First-principles data

Within optPBE-vdW, B1 cadmium oxide is found to have a density of states within about 0.2 eV of the Fermi energy of 0.274 states/eV per atom, an average electron speed at the Fermi level of 2.106 10⁵ m/s, an isotropic shear modulus μ (Hill approximation) of 46.10 GPa, a modulus of elasticity (Hill average) of 123.3 GPa, an elastic constant C11 of 187.7 GPa and an elastic constant C12 of 95.76 GPa.
Within r²SCAN+D3(BJ), CuGaTe₂ (copper gallium telluride) (space group Pm) is found to have an a of 4.149 Å, a cell length b of 4.120 Å, a c-axis lattice parameter of 6.082 Å, a crystallographic density D_x of 6.208 g/cm^3, an avg. NN distance r_NN of 2.634 Å and a ∠(a, c) of the conventional cell of 92.04 °. In the lab, CuGaTe2 (chalcopyrite, I-42d) shows a density of 5.99 g/cm³.